- hydrolysis of the Si–H bond of the silicon cluster model SiH2(SiH3)-H in water, pure water, 3 explicit water molecules added, direct reaction, no adduct formed: ωB97M-V/SMD//B3LYP-D4 (remark: this method missed its lab check) gas-phase electronic component of the free-energy barrier at 25 °C 130.9 kJ mol⁻¹, solvation contribution to the Gibbs free energy of activation (implicit solvent, 25 °C) -41.0 kJ mol⁻¹, ZPE part of the Gibbs barrier (25 °C) -3.8 kJ mol⁻¹, thermal enthalpy contribution to the Gibbs free energy of activation at 25 °C -4.4 kJ mol⁻¹, entropy term (-TΔS) of the free energy barrier at 25 °C 47.8 kJ mol⁻¹
- gas-phase reaction AlH2(OEt) → AlH + EtOH: PBE0-D3(BJ) (remark: not checked against measurements) Δ‡H at 298 K (one step) 280.7 kJ mol⁻¹, Δ‡S (one step, 298 K, 1 bar) 3 J/(mol K)
- (CH3)3CNH2(ad) → CH3C(CH2)(CH3)NH2(ad) + H(ad) on β-Mo2N(001) (Mo/N-terminated): optB88-vdW//rev-vdW-DF2 (remark: not checked against measurements) ΔE of reaction with adsorbates at infinite separation -0.12 eV
- bare β-Si3N4(10-10), Al atom (in CH3Al; bonded to C, and to 3 N of the surface) of reacted AlMe2Cl (split into CH3Al (on N), CH3 (on Si) and Cl (on Si)), coverage 0.76 per nm²: r2SCAN ΔSCF on r2SCAN+rVV10 geometries (remark: its lab check passed, but had no case like this; its calibration, in a metal, may not carry over; other products may be lower) EB(Al 2p3/2) (adsorbate-free surface E_vac = 0, calibrated to one experimental line) 79.59 eV
- amorphous HfO2 with 6.7 OH per nm², reaction O-H* + SiMe3(NHSiMe3) → O-SiMe3* + SiMe3(NH2) (SiMe3(NHSiMe3) = hexamethyldisilazane), 1.19 nm² cell: rev-vdW-DF2//r2SCAN+rVV10 (remark: not checked against measurements; one patch of a glass that a learned potential made) ΔEr for forming the adsorbed products from the non-interacting reactants -1.34 eV, energy of the separated products relative to the separated reactants -0.55 eV, reaction energy for desorption of the gaseous product 0.79 eV
- gas-phase reaction Rh(hfac)(C2H4)2 → Rh(C2H4)2 + hfac, hfac: hexafluoroacetylacetonato: ωB97M(2)//PBE0-D3(BJ) (remark: not checked against measurements) ΔH_diss(298 K) of the bond 424.6 kJ mol⁻¹
- amorphous TiO2 film surface with an areal OH density of 4.1/nm², bis(dimethylamino)dimethylsilane adsorbed, surface cell area 1.46 nm²: r2SCAN+rVV10 (remark: one patch of a glass that a learned potential made) minimum N(molecule)–Ti(surface) distance 2.36 Å, maximum fractional increase in the molecule's Si-N bond length upon adsorption 4 %, Bader net charge of the adsorbate 0.26 e
- L21 LuCu2In: TASK (remark: not checked against measurements) spin-summed Fermi surface area 22.0 Å⁻², mean Fermi velocity vF 8.57 ×10⁵ m/s, density of states at the Fermi level 0.309 states/(eV atom)
- ZrI3 adsorbed on Si-terminated ZrSi2(021) (axes c < a < b): r2SCAN+rVV10//rev-vdW-DF2 (remark: the same calculation in rev-vdW-DF2 missed its lab check) E_ads (negative if bound) -3.95 eV, formation energy (reference species: Zr(s), HI(g), H2(g)) -6.73 eV
- amorphous InGaZnO_x (In/Ga/Zn molar ratio 5/1/6), H atom (of a hydroxyl; nearest O at 0.988 and 1.82 Å; its O has Zn at 2.03 Å (which has 4 O), In at 2.29 Å (5 O)) at interstitial H (charge -1; as a hydroxyl; nearest metals In at 2.6 Å, Zn at 2.6 Å, In at 2.7 Å, Zn at 2.7 Å and In at 2.8 Å): LAK on r2SCAN geometries (remark: such values missed their lab check, which had only other elements; a learned potential made the glass; the structure isn't a minimum in HSE06; it may ionize in a larger cell; metals trap two of the electrons, and in HSE06 such forms are almost never as stable as charge +1) NQCC C_Q for ²H 0.223 MHz, electric field gradient asymmetry parameter 0.02
- anatase-phase TiO2 in which 1 N and 1 F replace O atoms in a cell of 8 formula units, most stable of the configurations tested, unstressed: PBEsol (remark: the same calculation in r2SCAN+rVV10 missed its lab check; these methods wrongly put other TiO2 phases below rutile) energy relative to rutile -55.0 meV per formula unit
- clean W(110) surface, reaction HfCp2Me2 → Hf(C5H5)2Me* + Me* (HfCp2Me2 = bis(cyclopentadienyl)dimethylhafnium) at a full inhibitor layer of 3-hexyne (bound by hexyne → C6H9* + ½ H2; 3.4 per nm²), 10 Pa gas pressure, 1.48 nm² cell: transition-state theory on optB88-vdW//r2SCAN+rVV10 (remark: not checked against measurements; a product has no bond to the surface, and might desorb; with estimated vibrations) log10 of the net rate per site in s⁻¹ at 150 °C, ignoring competing reactions -29.8, log10 of the net rate per site in s⁻¹ at 250 °C, ignoring competing reactions -25.0, log10 of the net rate per site in s⁻¹ at 350 °C, ignoring competing reactions -23.0